According to SevenNet-0 (machine-learned potential), YMn3Al4O12 (Im-3) (remark: not the ground state) has a shear modulus (Hill average) of 110.2 GPa, a Young's modulus (Hill average) of 275.0 GPa, an elastic constant C11 of 319.9 GPa, an elastic constant C12 of 112.7 GPa, an elastic constant C44 of 114.8 GPa and a Poisson's ratio (Hill average) of 0.248.
According to TM, a (010)-oriented orthorhombic CaRhBi surface (Pnma) (9.3 Å film) has a density of states within about 0.2 eV of the Fermi level of 0.702 states/eV per atom.
According to DFT-PBEsol, monoclinic Sn₅GeSi₅C (Cm) has a volume of 24 Å³/atom.
At the DFT-HSE06 level, the Si(Co) defect in fct CoPt (1 in 16) shows a density of states within about 0.4 eV of the Fermi level of 0.335 states/eV per atom, a spin polarisation near the Fermi level of -34.37 % and a largest spin moment on one atom of 2.430 μB.
According to SevenNet-l3i5 (machine-learned potential), the Ni(Co) defect (next to 4 Al, 4 Co and 4 Ta) in tetragonal TaNbCo₃Al₃ (P4mm) (1 in 12) (remark: doubtful: it relaxed to a cell whose proportions differ from the given one's by over 8%) has a substitution energy of -0.1 eV.
According to DFT-r2SCAN, the neutral Vac(Te) defect (site 7 of 7) in monoclinic CdHg₆Te₇ (Cm) (42-atom cell) has a theoretical gap between filled and empty levels of 0.000 eV.
At the DFT-r2SCAN level, a neutral Sc-on-Y antisite in La3Y2ScTe6 (C2/m) (36-atom cell, from the pure elements) shows a defect formation energy of 0.6 eV.
At the DFT-PBEsol level, trigonal CoAg₃Cu₂ (P3m1) shows a volume of 14 Å³/atom.
According to DFT-r2SCAN, a (110) thin film of K₂CuO₂ (about 11 Å thick (on the ordered crystal's own axes), with Ni for the outermost Cu) has a largest spin moment on one atom of 1.328 μB.
At the BEEF-vdW level, orthorhombic Mg₂NiS₃O (Amm2) shows a density of states within about 0.4 eV of the Fermi level of 0.316 states/eV per atom and an energy of mixing from Mg2NiO4 and Mg2NiS4 in the Cmmm structure of 84.12 meV/atom.
According to DFT (LDA), tetragonal HfTa₂N (P4/nmm) has a density of states within about 0.4 eV of the Fermi level of 0.681 states/eV per atom.
According to DFT-PBEsol, a (110)-oriented cubic RuPdP surface (F4̄3m) (7.8 Å film) has a density of states within about 0.2 eV of the Fermi level of 0.575 states/eV per atom.